Calculated properties

rhombohedral ZnPdF$_{6}$ [R$\bar{3}$] was studied in AMSET without the carriers' screening of phonons (r2SCAN's bands fitted to HSE06's, with spin-orbit coupling), where its ratio of POP to total scattering rate for electrons in the pristine crystal at T = 900 K equals 94 %, its thermoelectric power factor (PF) anisotropy ratio, best/worst axis, with electron doping optimised for the best axis (AMSET, T = 900 K) equals 2.4, its AMSET-calculated best-axis power factor (PF) at 900 K, maximized over electron concentration equals 3.5 μW/(cm K²), its electron conductivity σ$_{n}$ at 900 K (10¹⁹ electrons/cm³, AMSET) equals 0.00 S/cm and its AMSET-calculated mobility at 900 K for an electron concentration of 10¹⁹ cm⁻³ equals 0.0 cm² V⁻¹ s⁻¹.
Within AMSET without the carriers' screening of phonons (r2SCAN's bands fitted to HSE06's, with spin-orbit coupling), rhombohedral CdGaPS [R3m] is found to have a ratio of POP to total scattering rate for electrons in the pristine crystal at T = 900 K of 93 %, a thermoelectric power factor (PF) anisotropy ratio, best/worst axis, with electron doping optimised for the best axis (AMSET, T = 900 K) of 1.3, an AMSET-calculated best-axis power factor (PF) at 900 K, maximized over electron concentration of 10.4 μW/(cm K²), an electron conductivity σ$_{n}$ at 900 K (10¹⁹ electrons/cm³, AMSET) of 140 S/cm and an AMSET-calculated mobility at 900 K for an electron concentration of 10¹⁹ cm⁻³ of 88 cm² V⁻¹ s⁻¹.
hexagonal BaSnGe$_{3}$O$_{9}$ [P$\bar{6}$c2] was studied in AMSET without the carriers' screening of phonons (r2SCAN's bands fitted to HSE06's, with spin-orbit coupling), where its ratio of POP to total scattering rate for electrons in the pristine crystal at T = 900 K equals 99 %, its thermoelectric power factor (PF) anisotropy ratio, best/worst axis, with electron doping optimised for the best axis (AMSET, T = 900 K) equals 1.5, its AMSET-calculated best-axis power factor (PF) at 900 K, maximized over electron concentration equals 2.5 μW/(cm K²), its electron conductivity σ$_{n}$ at 900 K (10¹⁹ electrons/cm³, AMSET) equals 9 S/cm and its AMSET-calculated mobility at 900 K for an electron concentration of 10¹⁹ cm⁻³ equals 6 cm² V⁻¹ s⁻¹.
Within AMSET without the carriers' screening of phonons (r2SCAN's bands fitted to HSE06's, with spin-orbit coupling), tetragonal Sc$_{2}$MoO$_{6}$ [P4$_{2}$/mnm] is found to have a ratio of POP to total scattering rate for electrons in the pristine crystal at T = 900 K of 99 %, a thermoelectric power factor (PF) anisotropy ratio, best/worst axis, with electron doping optimised for the best axis (AMSET, T = 900 K) of 1.7, an AMSET-calculated best-axis power factor (PF) at 900 K, maximized over electron concentration of 3.0 μW/(cm K²), an electron conductivity σ$_{n}$ at 900 K (10¹⁹ electrons/cm³, AMSET) of 1 S/cm and an AMSET-calculated mobility at 900 K for an electron concentration of 10¹⁹ cm⁻³ of 1 cm² V⁻¹ s⁻¹.
Within AMSET without the carriers' screening of phonons (r2SCAN's bands fitted to HSE06's, with spin-orbit coupling), monoclinic gallium(III) sulfide is found to have a ratio of POP to total scattering rate for electrons in the pristine crystal at T = 900 K of 94 %, a thermoelectric power factor (PF) anisotropy ratio, best/worst axis, with electron doping optimised for the best axis (AMSET, T = 900 K) of 2.2, an AMSET-calculated best-axis power factor (PF) at 900 K, maximized over electron concentration of 4.7 μW/(cm K²), an electron conductivity σ$_{n}$ at 900 K (10¹⁹ electrons/cm³, AMSET) of 28 S/cm and an AMSET-calculated mobility at 900 K for an electron concentration of 10¹⁹ cm⁻³ of 18 cm² V⁻¹ s⁻¹.
Within AMSET without the carriers' screening of phonons (r2SCAN's bands fitted to HSE06's, with spin-orbit coupling), Mg2ZnAs2 [P3m1] is found to have a ratio of POP to total scattering rate for electrons in the pristine crystal at T = 900 K of 91 %, a thermoelectric power factor (PF) anisotropy ratio, best/worst axis, with electron doping optimised for the best axis (AMSET, T = 900 K) of 3.1, an AMSET-calculated best-axis power factor (PF) at 900 K, maximized over electron concentration of 38.2 μW/(cm K²), an electron conductivity σ$_{n}$ at 900 K (10¹⁹ electrons/cm³, AMSET) of 65 S/cm and an AMSET-calculated mobility at 900 K for an electron concentration of 10¹⁹ cm⁻³ of 41 cm² V⁻¹ s⁻¹.
Within AMSET without the carriers' screening of phonons (r2SCAN's bands fitted to HSE06's, with spin-orbit coupling), orthorhombic BaV$_{2}$O$_{6}$ (barium metavanadate) [Pbcn] is found to have a ratio of POP to total scattering rate for electrons in the pristine crystal at T = 900 K of 98 %, a thermoelectric power factor (PF) anisotropy ratio, best/worst axis, with electron doping optimised for the best axis (AMSET, T = 900 K) of 21.1, an AMSET-calculated best-axis power factor (PF) at 900 K, maximized over electron concentration of 3.6 μW/(cm K²), an electron conductivity σ$_{n}$ at 900 K (10¹⁹ electrons/cm³, AMSET) of 1 S/cm and an AMSET-calculated mobility at 900 K for an electron concentration of 10¹⁹ cm⁻³ of 1 cm² V⁻¹ s⁻¹.
Within AMSET without the carriers' screening of phonons (r2SCAN's bands fitted to HSE06's, with spin-orbit coupling), orthorhombic BaYCuTe$_{3}$ [Cmcm] is found to have a ratio of POP to total scattering rate for electrons in the pristine crystal at T = 900 K of 99 %, a thermoelectric power factor (PF) anisotropy ratio, best/worst axis, with electron doping optimised for the best axis (AMSET, T = 900 K) of 5.4, an AMSET-calculated best-axis power factor (PF) at 900 K, maximized over electron concentration of 11.4 μW/(cm K²), an electron conductivity σ$_{n}$ at 900 K (10¹⁹ electrons/cm³, AMSET) of 19 S/cm and an AMSET-calculated mobility at 900 K for an electron concentration of 10¹⁹ cm⁻³ of 12 cm² V⁻¹ s⁻¹.
tetragonal Be$_{2}$SnSiAs$_{4}$ [I$\bar{4}$] was studied in AMSET without the carriers' screening of phonons (r2SCAN's bands fitted to HSE06's, with spin-orbit coupling), where its ratio of POP to total scattering rate for electrons in the pristine crystal at T = 900 K equals 95 %, its thermoelectric power factor (PF) anisotropy ratio, best/worst axis, with electron doping optimised for the best axis (AMSET, T = 900 K) equals 1.3, its AMSET-calculated best-axis power factor (PF) at 900 K, maximized over electron concentration equals 71.9 μW/(cm K²), its electron conductivity σ$_{n}$ at 900 K (10¹⁹ electrons/cm³, AMSET) equals 101 S/cm and its AMSET-calculated mobility at 900 K for an electron concentration of 10¹⁹ cm⁻³ equals 63 cm² V⁻¹ s⁻¹.
Within AMSET without the carriers' screening of phonons (r2SCAN's bands fitted to HSE06's, with spin-orbit coupling), tetragonal LiCuIn$_{2}$Se$_{4}$ [I$\bar{4}$] is found to have a ratio of POP to total scattering rate for electrons in the pristine crystal at T = 900 K of 95 %, a thermoelectric power factor (PF) anisotropy ratio, best/worst axis, with electron doping optimised for the best axis (AMSET, T = 900 K) of 1.2, an AMSET-calculated best-axis power factor (PF) at 900 K, maximized over electron concentration of 6.2 μW/(cm K²), an electron conductivity σ$_{n}$ at 900 K (10¹⁹ electrons/cm³, AMSET) of 110 S/cm and an AMSET-calculated mobility at 900 K for an electron concentration of 10¹⁹ cm⁻³ of 69 cm² V⁻¹ s⁻¹.
Within AMSET without the carriers' screening of phonons (r2SCAN's bands fitted to HSE06's, with spin-orbit coupling), Cd4ZnTe5 [I-4] (temperature: 900, bands: hse06, carriers: electrons, doping: 19) is found to have a ratio of POP to total scattering rate for electrons in the pristine crystal at T = 900 K of 93 %, a Fröhlich scattering rate for electrons in the pristine material at 900 K of 89.2 per ps and a thermoelectric power from AMSET for 10¹⁹ electrons/cm³ at 900 K of -172 uV/K.
triclinic Cu$_{2}$Zn$_{3}$(AsO$_{4}$)$_{4}$ [P1] was studied in AMSET without the carriers' screening of phonons (r2SCAN's bands fitted to HSE06's, with spin-orbit coupling), where its ratio of POP to total scattering rate for electrons in the pristine crystal at T = 900 K equals 81 %, its thermoelectric power factor (PF) anisotropy ratio, best/worst axis, with electron doping optimised for the best axis (AMSET, T = 900 K) equals 35.9, its AMSET-calculated best-axis power factor (PF) at 900 K, maximized over electron concentration equals 0.8 μW/(cm K²), its electron conductivity σ$_{n}$ at 900 K (10¹⁹ electrons/cm³, AMSET) equals 0.00 S/cm and its AMSET-calculated mobility at 900 K for an electron concentration of 10¹⁹ cm⁻³ equals 0.0 cm² V⁻¹ s⁻¹.
Within AMSET without the carriers' screening of phonons (r2SCAN's bands fitted to HSE06's, with spin-orbit coupling), rhombohedral PbSnO$_{3}$ (lead metastannate) [R$\bar{3}$] is found to have a ratio of POP to total scattering rate for electrons in the pristine crystal at T = 900 K of 94 %, a thermoelectric power factor (PF) anisotropy ratio, best/worst axis, with electron doping optimised for the best axis (AMSET, T = 900 K) of 1.1, an AMSET-calculated best-axis power factor (PF) at 900 K, maximized over electron concentration of 7.2 μW/(cm K²), an electron conductivity σ$_{n}$ at 900 K (10¹⁹ electrons/cm³, AMSET) of 3 S/cm and an AMSET-calculated mobility at 900 K for an electron concentration of 10¹⁹ cm⁻³ of 2 cm² V⁻¹ s⁻¹.
Within AMSET without the carriers' screening of phonons (r2SCAN's bands fitted to HSE06's, with spin-orbit coupling), orthorhombic GeSi$_{7}$O$_{16}$ [Immm] is found to have a ratio of POP to total scattering rate for electrons in the pristine crystal at T = 900 K of 93 %, a thermoelectric power factor (PF) anisotropy ratio, best/worst axis, with electron doping optimised for the best axis (AMSET, T = 900 K) of 3.0, an AMSET-calculated best-axis power factor (PF) at 900 K, maximized over electron concentration of 2.6 μW/(cm K²), an electron conductivity σ$_{n}$ at 900 K (10¹⁹ electrons/cm³, AMSET) of 12 S/cm and an AMSET-calculated mobility at 900 K for an electron concentration of 10¹⁹ cm⁻³ of 8 cm² V⁻¹ s⁻¹.
Within AMSET without the carriers' screening of phonons (r2SCAN's bands fitted to HSE06's, with spin-orbit coupling), chernovite (yttrium arsenate) is found to have a ratio of POP to total scattering rate for electrons in the pristine crystal at T = 900 K of 99 %, a thermoelectric power factor (PF) anisotropy ratio, best/worst axis, with electron doping optimised for the best axis (AMSET, T = 900 K) of 1.2, an AMSET-calculated best-axis power factor (PF) at 900 K, maximized over electron concentration of 2.3 μW/(cm K²), an electron conductivity σ$_{n}$ at 900 K (10¹⁹ electrons/cm³, AMSET) of 9 S/cm and an AMSET-calculated mobility at 900 K for an electron concentration of 10¹⁹ cm⁻³ of 6 cm² V⁻¹ s⁻¹.
Within AMSET without the carriers' screening of phonons (r2SCAN's bands fitted to HSE06's, with spin-orbit coupling), monoclinic Mg$_{3}$Se$_{2}$S [Cc] is found to have a ratio of POP to total scattering rate for electrons in the pristine crystal at T = 900 K of 96 %, a thermoelectric power factor (PF) anisotropy ratio, best/worst axis, with electron doping optimised for the best axis (AMSET, T = 900 K) of 1.2, an AMSET-calculated best-axis power factor (PF) at 900 K, maximized over electron concentration of 4.7 μW/(cm K²), an electron conductivity σ$_{n}$ at 900 K (10¹⁹ electrons/cm³, AMSET) of 42 S/cm and an AMSET-calculated mobility at 900 K for an electron concentration of 10¹⁹ cm⁻³ of 26 cm² V⁻¹ s⁻¹.
Within AMSET without the carriers' screening of phonons (r2SCAN's bands fitted to HSE06's, with spin-orbit coupling), HgZn3S4 [Pmn21] is found to have a ratio of POP to total scattering rate for electrons in the pristine crystal at T = 900 K of 96 %, a thermoelectric power factor (PF) anisotropy ratio, best/worst axis, with electron doping optimised for the best axis (AMSET, T = 900 K) of 1.3, an AMSET-calculated best-axis power factor (PF) at 900 K, maximized over electron concentration of 4.1 μW/(cm K²), an electron conductivity σ$_{n}$ at 900 K (10¹⁹ electrons/cm³, AMSET) of 55 S/cm and an AMSET-calculated mobility at 900 K for an electron concentration of 10¹⁹ cm⁻³ of 34 cm² V⁻¹ s⁻¹.
monoclinic GaSbS$_{4}$ [P2/m] was studied in AMSET without the carriers' screening of phonons (r2SCAN's bands fitted to HSE06's, with spin-orbit coupling), where its ratio of POP to total scattering rate for electrons in the pristine crystal at T = 900 K equals 97 %, its thermoelectric power factor (PF) anisotropy ratio, best/worst axis, with electron doping optimised for the best axis (AMSET, T = 900 K) equals 10.8, its AMSET-calculated best-axis power factor (PF) at 900 K, maximized over electron concentration equals 16.6 μW/(cm K²), its electron conductivity σ$_{n}$ at 900 K (10¹⁹ electrons/cm³, AMSET) equals 24 S/cm and its AMSET-calculated mobility at 900 K for an electron concentration of 10¹⁹ cm⁻³ equals 15 cm² V⁻¹ s⁻¹.
Within AMSET without the carriers' screening of phonons (r2SCAN's bands fitted to HSE06's, with spin-orbit coupling), bismuth aluminum selenide (BiAl₂Se₄) [P4/nnc] is found to have a ratio of POP to total scattering rate for electrons in the pristine crystal at T = 900 K of 97 %, a thermoelectric power factor (PF) anisotropy ratio, best/worst axis, with electron doping optimised for the best axis (AMSET, T = 900 K) of 1.3, an AMSET-calculated best-axis power factor (PF) at 900 K, maximized over electron concentration of 1.2 μW/(cm K²), an electron conductivity σ$_{n}$ at 900 K (10¹⁹ electrons/cm³, AMSET) of 1 S/cm and an AMSET-calculated mobility at 900 K for an electron concentration of 10¹⁹ cm⁻³ of 1 cm² V⁻¹ s⁻¹.
scheelite-type zirconium germanate was studied in AMSET without the carriers' screening of phonons (r2SCAN's bands fitted to HSE06's, with spin-orbit coupling), where its ratio of POP to total scattering rate for electrons in the pristine crystal at T = 900 K equals 97 %, its thermoelectric power factor (PF) anisotropy ratio, best/worst axis, with electron doping optimised for the best axis (AMSET, T = 900 K) equals 2.1, its AMSET-calculated best-axis power factor (PF) at 900 K, maximized over electron concentration equals 7.8 μW/(cm K²), its electron conductivity σ$_{n}$ at 900 K (10¹⁹ electrons/cm³, AMSET) equals 4 S/cm and its AMSET-calculated mobility at 900 K for an electron concentration of 10¹⁹ cm⁻³ equals 2 cm² V⁻¹ s⁻¹.
Within AMSET without the carriers' screening of phonons (r2SCAN's bands fitted to HSE06's, with spin-orbit coupling), La2CdO4 [Fd-3m] is found to have a ratio of POP to total scattering rate for electrons in the pristine crystal at T = 900 K of 99 %, a thermoelectric power factor (PF) anisotropy ratio, best/worst axis, with electron doping optimised for the best axis (AMSET, T = 900 K) of 1.0, an AMSET-calculated best-axis power factor (PF) at 900 K, maximized over electron concentration of 2.3 μW/(cm K²), an electron conductivity σ$_{n}$ at 900 K (10¹⁹ electrons/cm³, AMSET) of 14 S/cm and an AMSET-calculated mobility at 900 K for an electron concentration of 10¹⁹ cm⁻³ of 9 cm² V⁻¹ s⁻¹.
Within AMSET without the carriers' screening of phonons (r2SCAN's bands fitted to HSE06's, with spin-orbit coupling), triclinic Y$_{7}$Cu$_{3}$Te$_{12}$ [P1] is found to have a ratio of POP to total scattering rate for electrons in the pristine crystal at T = 900 K of 96 %, a thermoelectric power factor (PF) anisotropy ratio, best/worst axis, with electron doping optimised for the best axis (AMSET, T = 900 K) of 8.5, an AMSET-calculated best-axis power factor (PF) at 900 K, maximized over electron concentration of 21.0 μW/(cm K²), an electron conductivity σ$_{n}$ at 900 K (10¹⁹ electrons/cm³, AMSET) of 24 S/cm and an AMSET-calculated mobility at 900 K for an electron concentration of 10¹⁹ cm⁻³ of 15 cm² V⁻¹ s⁻¹.
Within AMSET without the carriers' screening of phonons (r2SCAN's bands fitted to HSE06's, with spin-orbit coupling), Tl2CdSnTe4 [I-42m] is found to have a ratio of POP to total scattering rate for electrons in the pristine crystal at T = 900 K of 97 %, a thermoelectric power factor (PF) anisotropy ratio, best/worst axis, with electron doping optimised for the best axis (AMSET, T = 900 K) of 1.1, an AMSET-calculated best-axis power factor (PF) at 900 K, maximized over electron concentration of 14.1 μW/(cm K²), an electron conductivity σ$_{n}$ at 900 K (10¹⁹ electrons/cm³, AMSET) of 26 S/cm and an AMSET-calculated mobility at 900 K for an electron concentration of 10¹⁹ cm⁻³ of 16 cm² V⁻¹ s⁻¹.
cubic Al$_{8}$SbAs$_{7}$ [F$\bar{4}$3m] was studied in AMSET without the carriers' screening of phonons (r2SCAN's bands fitted to HSE06's, with spin-orbit coupling), where its ratio of POP to total scattering rate for electrons in the pristine crystal at T = 900 K equals 96 %, its thermoelectric power factor (PF) anisotropy ratio, best/worst axis, with electron doping optimised for the best axis (AMSET, T = 900 K) equals 1.0, its AMSET-calculated best-axis power factor (PF) at 900 K, maximized over electron concentration equals 27.4 μW/(cm K²), its electron conductivity σ$_{n}$ at 900 K (10¹⁹ electrons/cm³, AMSET) equals 98 S/cm and its AMSET-calculated mobility at 900 K for an electron concentration of 10¹⁹ cm⁻³ equals 61 cm² V⁻¹ s⁻¹.